orthorhombic HfTi2Te [Pnma] was studied in r2SCAN, where its plasma frequency equals 2.11 eV, its rms Fermi velocity equals 2.03 ×10⁵ m/s, its resistivity times mean free path equals 24.3 ×10⁻¹⁶ Ω m², its lowest plasma frequency equals 2.00 eV, its highest plasma frequency equals 2.20 eV and its resistivity times mean free path along best axis equals 22.4 ×10⁻¹⁶ Ω m².